fluorite-type lutetium dihydride in Fm-3m, no. 225 | rMS-RPBEl | DOS near E_F (about ±0.4 eV): 0.186 states/eV per atom
La3YLu2Sb3Bi3 in Cm, no. 8 | AM05 | DOS near E_F (about ±0.4 eV): 0.191 states/eV per atom
AlB2-type zirconium boride | r2SCAN+D3(BJ)-ATM | DOS near E_F (about ±0.4 eV): 0.092 states/eV per atom
Sc3HfCu2 in P4/mmm, no. 123 | DFT (LDA) | DOS near E_F (about ±0.4 eV): 1.051 states/eV per atom
3R-niobium(IV) sulfide | rVV10 | DOS near E_F (about ±0.4 eV): 0.734 states/eV per atom | highest Γ-point phonon frequency of the simulation cell: 370.2 cm⁻¹
La4Rh4AgAu in C2/m, no. 12 | mBEEF | DOS near E_F (about ±0.4 eV): 0.596 states/eV per atom
BaCaAu2Zn2 in C2/m, no. 12 | DFT (PBEsol) | DOS near E_F (about ±0.4 eV): 0.580 states/eV per atom
Y10ZnIn in I4/mmm | DFT (LDA) | DOS near E_F (about ±0.4 eV): 1.258 states/eV per atom | energy relative to the composition-weighted average of Y5Zn and Y5In in their P4/mmm forms: 11.91 meV per atom
InGa2N2As in Imm2, no. 44 | DFT (LDA) | DOS near E_F (about ±0.4 eV): 0.131 states/eV per atom
TiNbCuAl3 in R3m, no. 160 | vdW-DF-cx | DOS near E_F (about ±0.4 eV): 0.670 states/eV per atom
ZrTi in P-3m1, 2 + 2 superlattice | HSE12 | DOS near E_F (about ±0.4 eV): 0.572 states/eV per atom
BaNi2Pb2O7 in I4/mmm, no. 139, in the BaNi2Sn2O7 lattice | r2SCAN+rVV10 | DOS near E_F (about ±0.4 eV): 0.057 states/eV per atom | spin polarisation near the Fermi level: 67.68 % | maximum atom-resolved spin moment: 1.677 μB
Ni2Ta4S7O5 in Amm2, no. 38 | DFT (PBEsol) | DOS near E_F (about ±0.4 eV): 0.331 states/eV per atom | highest Γ-point phonon frequency of the simulation cell: 848.9 cm⁻¹ | maximum atom-resolved spin moment: 0.499 μB
Sn2C in I-4m2 | DFT (r2SCAN) | DOS near E_F (about ±0.4 eV): 0.307 states/eV per atom | highest Γ-point phonon frequency of the simulation cell: 640.4 cm⁻¹
Ta2FeCoNi4 in Cmmm, no. 65 | DFT (PBEsol) | DOS near E_F (about ±0.4 eV): 0.857 states/eV per atom | spin polarisation near the Fermi level: -38.92 % | shear modulus (VRH average): 105.4 GPa | Young's modulus (Voigt–Reuss–Hill average): 275.9 GPa | highest Γ-point phonon frequency of the simulation cell: 269.9 cm⁻¹ | maximum atom-resolved spin moment: 1.534 μB
Ba2SrLa3Ca6 in I4mm, no. 107, biaxial ε_∥ = +1.5%, (110) plane | DFT (PBEsol) | DOS near E_F (about ±0.4 eV): 1.518 states/eV per atom | strain energy per atom: 1.287 meV per atom | average in-plane stress (σ_xx + σ_yy)/2 (tensile > 0): 0.325 GPa